Calculated properties

CoNiZnAl (P4mm) by DFT-r2SCAN => elastic shear modulus 88.6 GPa, Young's modulus 224 GPa, transverse contraction ratio 0.26, mass density 7.51 g/cm3, bulk modulus −V(∂P/∂V) 158 GPa, universal anisotropy index A^U 1.6
GaInSr (No. 12) by DFT-r2SCAN => elastic shear modulus 27.0 GPa, Young's modulus 67.0 GPa, transverse contraction ratio 0.24, mass density 5.66 g/cm3, bulk modulus −V(∂P/∂V) 42.9 GPa, universal anisotropy index A^U 0.64
InRhIrO6 (P-31c) by DFT-r2SCAN => elastic shear modulus 65.8 GPa, Young's modulus 176 GPa, transverse contraction ratio 0.34, mass density 8.09 g/cm3, bulk modulus −V(∂P/∂V) 171 GPa, universal anisotropy index A^U 0.54
SnInPd₄Mg₂ (No. 166) by DFT-r2SCAN => elastic shear modulus 40.1 GPa, Young's modulus 108 GPa, transverse contraction ratio 0.35, mass density 8.82 g/cm3, bulk modulus −V(∂P/∂V) 124 GPa, universal anisotropy index A^U 2.4